First-principles data

Crystal  Space group  System  Method  Result
HfTiOS  P6_3mc  -  HSEsol+SOC  average volume per atom 12.7 Å^3/atom
CdHgSeS  Cc  -  WC  average volume per atom 27.0 Å^3/atom
HgZnSe2  Cm  at 1 GPa  HSE06  calculated minimum direct band gap 0.966 eV
Ca2NBr  R-3m  -  LDA  E_f -2.05 eV atom⁻¹